Simulation summary

We ran PBEsol on Pd3PtGe2V2 (space group Pm) and found that its average V-site bond length (8 nearest neighbors) is 2.673 Å.